Computed values

formula & functional & remark & thermochemical threshold energy at 0 K [eV] \\
\hline
gas-phase ion-pair formation e⁻ + Hf(NMe2)3(NEtMe) → Hf(NMe2)3⁺ + NEtMe⁻ + e⁻ & ωB97M-V//ωB97X-D3(BJ) & not checked against measurements & 8.84 \\